Formula & Space group & Case & Functional & Remark & γ$_{surf}$ [J/m2] \\
\hline
MgAl$_{10}$O$_{16}$ & R3m, rhombohedral & (11-20) surface & r²SCAN & - & 2.0 \\
BaCu$_2$SnSe$_4$ (CBTSe) & Ama2, orthorhombic & (100) surface & r²SCAN & - & 0.5 \\
orthorhombic rubidium molybdate & Pnma, orthorhombic & (111) surface & r²SCAN & perhaps lowered by a distortion & 0.3 \\
NbFeB & P-62m, hexagonal & (11-21) surface & r²SCAN & - & 3.1 \\
PtIrO4 & Cmmm & (010) surface & r²SCAN & - & 1.2 \\
cation-ordered wurtzite Zn$_3$WN$_4$ & - & (230) surface & r²SCAN & - & 1.1 \\
CuSn2Sb3 & Cc & (001) surface & r²SCAN & - & 0.5 \\
AgCuZnSiTeS$_3$ & P1, triclinic & (101) surface & r²SCAN & - & 0.4 \\
Mn$_5$Al & P2/m, monoclinic & (10-1) surface & r²SCAN & perhaps lowered by a distortion & 1.8 \\
AlB$_{15}$As$_8$P$_8$ & C2, monoclinic & (22-1) surface & r²SCAN & may be polar & 1.6 \\
Ag2CdSnSeS3 & Pc & (101) surface & r²SCAN & - & 0.3 \\
MgSn$_2$As$_2$ & R-3m, rhombohedral & (0001) surface & r²SCAN+rVV10 & - & 0.4 \\
ordered CdSe$_{0.5}$S$_{0.5}$ & Pna2$_1$, orthorhombic & (100) surface & r²SCAN & - & 0.4 \\
CaLa$_2$C & P-3m1, trigonal & (0001) surface & r²SCAN & - & 0.5 \\
Zn$_2$GaBi$_5$ & Cm, monoclinic & (20-1) surface & r²SCAN+rVV10 & perhaps lowered by a distortion & 0.5 \\
Zn$_2$GeSe$_4$ & I-4, tetragonal & (103) surface & r²SCAN & may be polar & 0.5 \\